DFT results

rev-vdW-DF2 gives rhombohedral CdZnPBr in #160 a ΔEf of -0.38 eV per atom.